DFT results

Crystal; Space group; Method; net magnetic moment μ [μB per atom]
MnIr3Sn2; C2/m; r²SCAN; 0.0